DFT results

r²SCAN predicts that Mo2GaC MAX phase (P6_3/mmc) (-0.8% strain applied along the [0001] axis) has a density of states within about 0.2 eV of the Fermi energy of 0.536 states/eV per atom, an E_strain of 0.256 meV atom⁻¹ and a uniaxial stress σ (positive in tension) of -1.087 GPa.
PBEsol+SOC predicts that L12 TmIn3 has a density of states within about 0.2 eV of the Fermi energy of 2.468 states/eV per atom, a largest on-site spin moment of 1.082 μ_B and a maximum absolute local orbital moment of 2.011 μ_B.
BEEF-vdW gives cubic Zn3CuO (Pm-3m) a density of states within about 0.2 eV of the Fermi energy of 0.295 states/eV per atom.
rMS-RPBEl predicts that tetragonal Pt8Ni (I4/mmm) has a density of states within about 0.2 eV of the Fermi energy of 1.355 states/eV per atom, a spin polarization ratio near the Fermi energy of -30.27 % and a largest on-site spin moment of 1.079 μ_B.
HISS gives monoclinic Ni2AgCu5 (C2/m) (-2% equibiaxial strain in (010)) a density of states within about 0.2 eV of the Fermi energy of 0.223 states/eV per atom, a spin polarization ratio near the Fermi energy of -8.14 % and a largest on-site spin moment of 0.937 μ_B.
optB88-vdW gives rhombohedral Ni3Te4 (R-3m) (under 5 GPa pressure) a density of states within about 0.2 eV of the Fermi energy of 0.688 states/eV per atom.
SOGGA gives tetragonal Ti2Cu3 (P4/nmm) (under +3.38% shear between [100] and [001]) a density of states within about 0.2 eV of the Fermi energy of 0.486 states/eV per atom, a spin polarization ratio near the Fermi energy of -5.47 % and a largest on-site spin moment of 0.242 μ_B.
r²SCAN+SOC gives orthorhombic ZrTaV6 (Amm2) a density of states within about 0.2 eV of the Fermi energy of 1.492 states/eV per atom.
r²SCAN gives perovskite-type Mn4C (+3.6% axial strain along [001] at fixed cross-section) a density of states within about 0.2 eV of the Fermi energy of 0.938 states/eV per atom, a spin polarization ratio near the Fermi energy of -26.60 % and a largest on-site spin moment of 3.988 μ_B.
PBEsol predicts that monoclinic AgInSn (C2/m) (+1% strain applied along the [001] axis) has a density of states within about 0.2 eV of the Fermi energy of 0.448 states/eV per atom.
TM gives orthorhombic MoFeIr2 (Pmmm) (same cell size and shape as CrFeIr2) a density of states within about 0.2 eV of the Fermi energy of 0.650 states/eV per atom, an average Fermi velocity of 4.557 10⁵ m/s, a spin polarization ratio near the Fermi energy of 6.77 % and a largest on-site spin moment of 2.270 μ_B.
LDA+SOC gives hexagonal Hf3Ti3CoSeS (P-6) (+1.6% equibiaxial strain in (0001)) a density of states within about 0.2 eV of the Fermi energy of 0.648 states/eV per atom.